VWTe₄ (space group Cm, No. 8) by r2SCAN+rVV10 => logarithmic derivative of the magnetic moment with respect to volume 4.99, bulk modulus 38.6 GPa